Sr-Rh-Al compound SrRh2Al2 (P4/nmm) / DFT-r2SCAN / width of the photon-energy range with hyperbolic dispersion 0.00 eV / ⟨ε2^inter⟩ (800–2500 nm) 41
Nb-Mo-Al compound NbMo14Al (Cmmm) / DFT-r2SCAN / width of the photon-energy range with hyperbolic dispersion 0.00 eV / ⟨ε2^inter⟩ (800–2500 nm) 67
Y-Rh-Ag compound Y4RhAg3 (P4/mmm) / DFT-r2SCAN / width of the photon-energy range with hyperbolic dispersion 0.00 eV / ⟨ε2^inter⟩ (800–2500 nm) 23
silver zinc indium antimonide Ag7Zn2InSb2 (Cmmm) / DFT-r2SCAN / width of the photon-energy range with hyperbolic dispersion 0.00 eV / ⟨ε2^inter⟩ (800–2500 nm) 55
MgO6SbSr2 (R-3) / DFT-r2SCAN / width of the photon-energy range with hyperbolic dispersion 0.00 eV / ⟨ε2^inter⟩ (800–2500 nm) 3.0
Rh3PdSn2 (Cmmm) / DFT-r2SCAN / width of the photon-energy range with hyperbolic dispersion 0.00 eV / ⟨ε2^inter⟩ (800–2500 nm) 37
Mg-Pd-Sn compound Mg5Pd4Sn (P4/mmm) / DFT-r2SCAN / width of the photon-energy range with hyperbolic dispersion 0.00 eV / ⟨ε2^inter⟩ (800–2500 nm) 42
Sr-Cu-Al compound Sr3Cu2Al9 (Immm) / DFT-r2SCAN / width of the photon-energy range with hyperbolic dispersion 0.00 eV / ⟨ε2^inter⟩ (800–2500 nm) 37
Y-Rh-Pd-Ga compound Y2RhPdGa4 (Amm2) / DFT-r2SCAN / width of the photon-energy range with hyperbolic dispersion 0.00 eV / ⟨ε2^inter⟩ (800–2500 nm) 26
La3Mg3AuTl2 (P-62m) / DFT-r2SCAN / width of the photon-energy range with hyperbolic dispersion 0.00 eV / ⟨ε2^inter⟩ (800–2500 nm) 33
Mg-Ni-Al compound Mg2Ni3Al (R-3m) / DFT-r2SCAN / width of the photon-energy range with hyperbolic dispersion 0.00 eV / ⟨ε2^inter⟩ (800–2500 nm) 54
Mg-Ga compound Mg3Ga11 (Immm) / DFT-r2SCAN / width of the photon-energy range with hyperbolic dispersion 0.00 eV / ⟨ε2^inter⟩ (800–2500 nm) 80